Relaxed structures from a DFT study of C on In's site at the In core of the 30° Shockley partial in InP (F-43m)

They can include metastable forms and reference structures, such as a clean host or a free molecule. Learned potentials proposed many of the starting structures, and made any amorphous part.

The defect in the dipole's cell (CIn287P288), relaxed in r2SCAN:
576
Lattice="22.3452 -20.4671 0.9988 21.172 20.4671 -0.9253 0 0 16.707" pbc="T T T"
P 13.005 9.798 -0.411
In 27.549 7.22 -0.257
P 27.517 9.773 -0.257
In 15.429 10.65 -0.28
In 29.922 10.614 -0.336
P 15.459 13.219 -0.256
P 17.893 6.393 -0.231
P 25.145 6.374 -0.198
In 20.312 7.231 -0.196
P 20.284 9.787 -0.211
In 22.697 10.631 -0.206
P 22.699 13.187 -0.166
In 25.105 14.035 -0.2
In 17.887 14.058 -0.176
P 17.947 16.618 -0.08
P 25.128 16.59 -0.115
In 20.376 17.474 -0.058
In 15.862 0.44 0.034
In 22.97 0.415 0.029
P 13.524 -0.485 0.141
In 28.035 -2.953 0.24
P 32.919 -3.734 0.338
In 13.552 -3.041 0.294
In 11.181 -6.577 0.486
In 32.938 -6.319 0.477
P 11.23 -4.061 0.496
P 8.746 -7.309 0.623
In 6.348 -3.013 0.739
In 35.265 -2.791 0.844
P 6.385 -0.449 0.873
In 4.051 0.467 0.993
P 42.905 -0.432 1.105
In 40.504 0.43 1.169
P 4.404 3.002 1.246
In 6.859 3.833 1.305
P 35.125 -0.149 1.442
P 6.922 6.393 1.419
In 35.879 3.753 1.522
P 9.973 -0.643 1.636
P 35.92 6.326 1.558
In 9.361 7.212 1.614
P 33.554 2.556 1.706
P 11.892 2.92 1.717
In 31.174 7.23 1.701
P 31.147 9.781 1.733
In 11.798 10.684 1.658
C 33.562 0.722 1.802
In 14.302 3.827 1.842
P 14.244 6.386 1.76
P 28.768 6.39 1.824
In 16.666 7.238 1.847
P 16.65 9.8 1.817
In 26.312 10.626 1.837
P 31.946 -0.12 1.95
In 28.82 3.838 1.863
P 21.524 6.38 1.9
In 23.934 7.226 1.888
P 23.904 9.782 1.88
In 19.072 10.64 1.875
P 19.089 13.2 1.912
P 26.306 13.181 1.874
In 21.505 14.048 1.932
P 19.186 2.978 1.951
P 26.433 2.968 1.952
In 21.597 3.825 1.964
P 21.561 16.606 2.023
In 23.974 17.469 1.999
P 24.225 -0.434 2.112
In 12.244 0.408 2.143
In 19.358 0.428 2.131
In 26.634 0.417 2.078
P 16.956 -0.429 2.183
P 19.524 -17.478 2.304
In 21.934 -16.61 2.251
P 22.01 -14.051 2.337
In 24.429 -13.192 2.341
In 21.999 -6.394 2.338
P 21.946 -3.836 2.262
In 17.107 -2.983 2.298
In 24.361 -2.987 2.269
In 17.159 -13.249 2.397
P 17.186 -10.684 2.426
P 24.466 -10.627 2.371
In 19.596 -9.812 2.375
In 26.889 -9.764 2.414
P 19.586 -7.251 2.357
P 26.912 -7.189 2.382
In 14.757 -6.413 2.447
P 14.714 -3.856 2.408
P 29.363 -3.699 2.351
In 31.81 -2.76 2.404
In 29.341 -6.297 2.453
In 9.965 -3.109 2.479
P 31.73 -10.675 2.556
In 12.379 -9.836 2.566
P 12.362 -7.286 2.609
P 34.163 -7.2 2.588
In 7.539 -6.449 2.716
In 36.582 -6.329 2.793
P 7.562 -3.896 2.777
In 7.819 0.426 2.804
P 36.612 -3.739 2.864
In 39.08 -2.97 3.001
P 2.953 -0.437 3.099
P 39.21 -0.411 3.214
In 0.563 0.439 3.154
In 36.806 0.482 3.332
P 8.133 2.927 3.377
P 37.106 3.013 3.608
In 10.592 3.725 3.745
In 32.405 3.776 3.711
P 10.585 6.313 3.724
In 34.768 7.232 3.654
P 32.384 6.342 3.754
In 13.001 7.219 3.829
P 13.005 9.797 3.765
In 29.935 10.634 3.824
P 17.886 6.381 3.947
In 27.553 7.237 3.91
P 27.527 9.791 3.915
In 15.424 10.666 3.885
P 15.439 13.242 3.896
In 30.327 0.455 3.991
P 15.527 2.97 3.968
P 30.011 2.991 3.961
In 17.953 3.822 4.024
In 25.217 3.828 4.026
P 25.15 6.383 3.974
In 20.305 7.227 3.982
P 20.284 9.787 3.965
In 22.699 10.636 3.972
P 22.713 13.196 4.01
In 17.873 14.058 3.996
In 25.124 14.051 3.977
P 22.818 2.972 4.058
P 17.927 16.62 4.089
P 25.187 16.613 4.059
In 20.356 17.471 4.116
P 20.6 -0.435 4.204
P 27.903 -0.413 4.162
In 15.665 0.424 4.234
In 22.996 0.421 4.182
P 23.126 -17.472 4.335
In 25.549 -16.609 4.339
In 20.729 -2.988 4.342
In 18.34 -16.605 4.402
P 25.628 -14.051 4.432
In 20.8 -13.196 4.428
P 23.229 -7.228 4.431
In 18.381 -6.4 4.446
P 18.327 -3.845 4.377
P 25.609 -3.82 4.37
In 28.03 -2.96 4.403
P 13.225 -0.44 4.367
P 18.387 -14.052 4.477
In 28.054 -13.203 4.497
P 20.82 -10.639 4.461
P 28.094 -10.637 4.513
In 15.999 -9.818 4.522
In 23.237 -9.787 4.453
P 15.979 -7.264 4.516
In 25.651 -6.38 4.454
In 13.48 -2.991 4.474
P 13.601 -10.691 4.617
In 30.52 -9.785 4.621
P 30.537 -7.204 4.562
P 33.005 -3.724 4.554
In 11.118 -6.37 4.67
In 32.956 -6.32 4.654
P 11.062 -3.778 4.689
P 8.74 -7.278 4.793
In 6.434 -3.006 4.907
In 35.446 -2.996 5.024
P 6.727 -0.445 4.998
In 4.281 0.426 5.134
P 42.833 -0.434 5.273
In 40.436 0.438 5.328
P 4.44 2.981 5.41
P 35.742 -0.46 5.465
In 6.881 3.815 5.461
P 6.931 6.38 5.58
In 35.98 3.931 5.708
P 35.973 6.464 5.752
In 9.363 7.208 5.781
In 31.165 7.227 5.847
In 11.794 10.673 5.835
In 33.583 0.652 5.864
P 11.842 2.884 5.924
P 33.572 3.13 5.887
P 14.23 6.363 5.941
P 31.145 9.781 5.887
In 14.274 3.795 6.032
In 28.794 3.846 6.038
P 28.761 6.394 5.992
In 16.654 7.229 6.019
P 16.641 9.795 5.982
In 19.066 10.636 6.049
In 26.311 10.621 6.013
P 19.192 2.978 6.124
P 26.414 2.971 6.121
In 21.603 3.824 6.138
P 21.526 6.38 6.075
In 23.937 7.224 6.064
P 23.902 9.779 6.057
P 19.086 13.198 6.08
P 26.3 13.174 6.057
In 21.504 14.048 6.101
P 31.393 -0.438 6.219
In 26.603 0.423 6.221
P 21.563 16.608 6.186
In 23.977 17.478 6.155
P 16.976 -0.437 6.279
P 24.201 -0.436 6.28
In 19.372 0.427 6.265
In 21.924 -16.613 6.429
P 21.944 -3.831 6.442
In 24.358 -2.987 6.441
P 19.51 -17.479 6.479
P 21.997 -14.055 6.51
In 24.414 -13.198 6.518
P 24.447 -10.64 6.545
P 19.592 -7.232 6.54
In 22.005 -6.387 6.515
P 14.715 -3.864 6.532
P 29.263 -3.816 6.53
In 17.107 -2.99 6.451
In 17.212 -13.181 6.582
P 17.207 -10.631 6.613
In 19.617 -9.787 6.556
In 26.87 -9.796 6.594
P 26.869 -7.234 6.558
In 14.762 -6.42 6.602
In 29.292 -6.383 6.636
In 31.696 -2.978 6.602
In 12.103 0.398 6.564
P 31.727 -10.68 6.728
In 12.379 -9.842 6.695
P 12.365 -7.292 6.694
P 34.162 -7.215 6.773
In 7.533 -6.464 6.903
In 9.928 -3.107 6.917
In 36.596 -6.4 7.008
P 7.53 -3.916 6.998
P 36.652 -3.837 7.123
In 39.092 -2.998 7.201
P 2.979 -0.426 7.184
In 7.674 0.44 7.233
In 0.579 0.437 7.265
P 39.291 -0.441 7.44
In 36.923 0.468 7.597
P 8.085 2.961 7.579
P 9.928 -0.634 7.744
P 37.104 3.015 7.777
In 10.559 3.741 7.94
P 10.572 6.323 7.902
In 34.765 7.296 7.855
P 13.004 9.79 7.944
In 32.329 3.94 7.985
P 32.353 6.474 7.958
In 12.994 7.215 8.007
In 29.925 10.61 7.993
P 15.559 2.975 8.142
P 29.984 3.002 8.128
P 17.892 6.397 8.122
In 27.552 7.222 8.095
P 20.28 9.79 8.143
P 27.519 9.774 8.092
In 15.431 10.634 8.073
In 22.696 10.632 8.149
P 15.462 13.198 8.097
P 22.814 2.967 8.239
In 17.97 3.842 8.195
In 25.215 3.818 8.215
P 25.148 6.373 8.152
In 20.312 7.233 8.159
P 22.694 13.189 8.189
In 17.888 14.044 8.178
In 25.103 14.035 8.155
P 25.123 16.591 8.24
P 27.752 -0.447 8.344
In 30.115 0.46 8.258
P 17.959 16.603 8.277
In 20.383 17.469 8.297
P 20.559 -0.428 8.384
In 15.866 0.441 8.389
In 22.968 0.415 8.359
P 23.131 -17.476 8.502
In 25.557 -16.619 8.499
P 25.577 -3.842 8.548
In 20.713 -2.981 8.517
P 13.526 -0.484 8.494
In 18.34 -16.61 8.586
P 25.628 -14.06 8.598
In 20.805 -13.202 8.611
P 20.82 -10.645 8.639
In 23.234 -9.798 8.634
P 23.217 -7.241 8.61
In 18.371 -6.386 8.625
In 25.634 -6.398 8.635
P 18.305 -3.83 8.556
In 13.554 -3.04 8.646
In 27.993 -2.991 8.589
P 18.395 -14.054 8.657
In 28.058 -13.226 8.665
P 28.089 -10.659 8.688
In 15.991 -9.79 8.706
P 15.963 -7.235 8.699
P 30.528 -7.233 8.743
P 32.984 -3.76 8.741
P 13.579 -10.621 8.803
In 30.516 -9.809 8.801
In 11.184 -6.577 8.835
In 32.95 -6.344 8.842
P 11.231 -4.06 8.847
P 8.748 -7.311 8.965
In 6.346 -3.018 9.095
In 35.422 -2.932 9.201
P 6.379 -0.452 9.228
In 4.041 0.462 9.349
P 42.94 -0.438 9.449
In 40.549 0.428 9.517
P 35.61 -0.394 9.608
P 4.399 2.997 9.601
In 6.854 3.827 9.66
P 6.917 6.385 9.773
In 35.924 3.896 9.884
P 35.973 6.441 9.917
P 9.971 -0.645 9.991
P 33.52 3.125 10.033
In 9.357 7.2 9.969
In 11.793 10.664 10.017
P 11.891 2.918 10.071
P 14.242 6.384 10.115
In 31.144 7.289 10.066
P 31.138 9.829 10.085
In 14.302 3.824 10.197
In 28.815 3.832 10.249
P 28.763 6.388 10.18
In 16.665 7.237 10.203
In 23.941 7.222 10.245
P 16.647 9.799 10.178
P 23.908 9.779 10.233
In 19.07 10.639 10.232
In 26.317 10.625 10.191
P 26.308 13.18 10.227
P 31.26 -0.459 10.328
P 19.189 2.978 10.305
P 26.424 2.969 10.309
In 21.602 3.822 10.322
P 21.529 6.378 10.253
P 19.083 13.2 10.275
In 21.501 14.048 10.289
In 26.562 0.417 10.435
P 21.553 16.607 10.389
In 23.968 17.468 10.357
P 16.967 -0.424 10.537
P 24.172 -0.444 10.465
In 12.244 0.406 10.497
In 19.372 0.429 10.486
In 21.935 -16.62 10.606
P 21.93 -3.837 10.613
In 24.342 -2.995 10.62
P 19.525 -17.482 10.656
P 22.004 -14.063 10.69
In 24.421 -13.213 10.695
P 24.443 -10.654 10.724
In 19.614 -9.792 10.73
P 26.854 -7.252 10.735
P 19.587 -7.237 10.71
In 21.998 -6.392 10.691
P 29.226 -3.845 10.706
In 17.113 -2.978 10.652
In 31.64 -2.962 10.747
In 33.5 0.659 10.658
In 17.206 -13.189 10.756
P 17.205 -10.637 10.781
In 26.864 -9.812 10.768
In 14.761 -6.403 10.802
In 29.274 -6.404 10.81
P 14.718 -3.848 10.761
In 9.965 -3.112 10.832
P 31.724 -10.689 10.912
In 12.381 -9.817 10.926
P 12.364 -7.269 10.964
P 34.163 -7.227 10.955
In 7.545 -6.461 11.068
P 7.563 -3.905 11.13
In 36.594 -6.401 11.177
In 7.815 0.422 11.159
P 36.652 -3.841 11.272
In 39.098 -3.009 11.373
P 2.944 -0.438 11.46
In 0.549 0.433 11.526
P 39.356 -0.46 11.589
In 36.973 0.377 11.692
P 8.13 2.924 11.732
P 37.095 2.957 11.926
In 34.778 7.268 12.024
In 10.59 3.722 12.099
P 10.582 6.309 12.08
P 13.004 9.79 12.126
In 32.378 3.979 12.158
P 32.353 6.503 12.151
In 12.999 7.214 12.186
In 29.94 10.631 12.202
P 15.529 2.97 12.322
P 30.035 2.968 12.312
P 17.887 6.38 12.302
P 25.158 6.377 12.333
In 20.308 7.226 12.336
In 27.561 7.238 12.275
P 20.286 9.785 12.32
P 27.529 9.791 12.273
In 22.701 10.634 12.324
In 15.424 10.655 12.258
P 15.44 13.226 12.294
In 25.126 14.05 12.33
P 22.823 2.97 12.419
In 17.955 3.82 12.378
In 25.223 3.821 12.397
P 22.714 13.195 12.364
In 17.87 14.053 12.366
P 25.187 16.612 12.415
In 30.119 0.392 12.459
P 17.919 16.612 12.481
In 20.345 17.47 12.486
P 27.738 -0.453 12.553
P 20.607 -0.433 12.57
In 15.67 0.424 12.587
In 23.006 0.42 12.565
P 23.118 -17.477 12.696
In 25.543 -16.618 12.697
P 18.329 -3.838 12.735
P 25.56 -3.849 12.727
In 20.732 -2.986 12.702
P 13.229 -0.439 12.722
In 18.315 -16.628 12.754
P 18.39 -14.067 12.829
P 25.622 -14.06 12.789
In 20.798 -13.209 12.785
P 20.813 -10.65 12.816
In 23.228 -9.802 12.81
P 23.208 -7.244 12.787
In 18.386 -6.392 12.804
In 25.626 -6.405 12.812
In 13.482 -2.99 12.829
In 27.974 -2.997 12.765
In 28.049 -13.214 12.854
P 28.087 -10.651 12.869
In 16.008 -9.799 12.882
P 15.983 -7.248 12.874
P 30.527 -7.229 12.915
P 32.98 -3.739 12.883
P 13.608 -10.658 12.979
In 30.515 -9.803 12.98
In 11.12 -6.368 13.029
In 32.943 -6.321 13.007
P 11.063 -3.776 13.044
P 8.743 -7.28 13.156
In 6.435 -3.011 13.26
In 35.44 -2.979 13.368
P 6.723 -0.448 13.353
In 33.6 0.629 13.448
In 4.276 0.423 13.493
P 42.826 -0.436 13.661
P 35.831 -0.487 13.817
In 40.42 0.424 13.762
P 4.439 2.979 13.768
In 6.88 3.814 13.817
P 6.93 6.379 13.938
In 35.95 3.89 14.031
P 35.981 6.436 14.096
In 9.363 7.209 14.138
P 33.575 3.07 14.196
In 11.792 10.682 14.19
P 11.841 2.884 14.278
P 14.23 6.362 14.296
In 31.17 7.231 14.292
P 16.646 9.79 14.348
P 31.146 9.786 14.282
In 14.273 3.794 14.385
In 28.824 3.837 14.383
P 21.528 6.378 14.429
P 28.765 6.39 14.357
In 16.655 7.225 14.376
In 23.939 7.222 14.418
P 23.904 9.777 14.41
In 19.069 10.634 14.405
In 26.312 10.62 14.369
P 19.09 13.194 14.443
P 26.301 13.173 14.411
P 31.486 -0.378 14.514
P 19.194 2.977 14.48
P 26.434 2.968 14.489
In 21.604 3.823 14.497
In 21.507 14.047 14.457
P 21.565 16.606 14.547
In 23.978 17.478 14.512
P 16.978 -0.438 14.637
In 19.374 0.426 14.626
P 24.216 -0.433 14.677
In 26.624 0.42 14.671
P 19.495 -17.487 14.838
In 21.91 -16.619 14.789
P 21.944 -3.832 14.805
In 17.108 -2.99 14.81
In 24.358 -2.986 14.811
P 21.992 -14.061 14.871
In 17.209 -13.191 14.928
In 24.409 -13.202 14.875
P 24.443 -10.643 14.902
In 19.617 -9.79 14.911
In 26.866 -9.798 14.948
P 19.592 -7.234 14.897
P 26.864 -7.236 14.912
In 22.005 -6.388 14.876
P 14.716 -3.864 14.889
P 29.246 -3.817 14.871
In 31.653 -2.902 14.885
In 12.104 0.398 14.917
P 17.209 -10.639 14.966
In 14.763 -6.419 14.961
In 29.285 -6.379 14.978
P 31.726 -10.679 15.089
In 12.38 -9.841 15.064
P 12.365 -7.292 15.056
P 34.156 -7.206 15.127
In 7.535 -6.465 15.262
In 9.929 -3.107 15.272
In 36.575 -6.354 15.382
P 7.531 -3.917 15.352
P 36.594 -3.781 15.523
P 2.978 -0.426 15.547
In 39.048 -2.969 15.571
In 0.577 0.435 15.639
In 7.677 0.442 15.584
P 39.17 -0.414 15.855
P 8.088 2.962 15.933
In 36.717 0.445 16.031
P 9.93 -0.634 16.097
P 37.085 2.987 16.115
In 34.759 7.251 16.199
In 10.561 3.744 16.293
P 10.575 6.326 16.258
P 32.392 6.325 16.349
In 32.436 3.738 16.365
In 12.996 7.222 16.36
P 15.557 2.975 16.495
P 30.015 3.005 16.478
In 17.968 3.84 16.549
In 30.37 0.483 16.638
P 22.818 2.968 16.596
In 25.221 3.82 16.568
P 20.56 -0.43 16.749
P 27.94 -0.404 16.746
P 23.129 -17.475 16.859
In 18.319 -16.624 16.943
In 25.555 -16.614 16.855
P 18.305 -3.836 16.913
P 25.614 -3.818 16.91
In 20.713 -2.983 16.878
P 18.384 -14.067 17.01
P 25.629 -14.055 16.954
In 20.794 -13.204 16.968
In 28.059 -13.218 17.021
P 20.821 -10.646 16.995
P 28.091 -10.648 17.043
In 23.237 -9.79 16.991
P 23.233 -7.23 16.967
In 18.368 -6.394 16.982
In 25.653 -6.378 16.994
In 15.986 -9.809 17.06
P 15.96 -7.251 17.055
P 30.525 -7.213 17.091
P 13.579 -10.66 17.158
In 30.515 -9.793 17.157
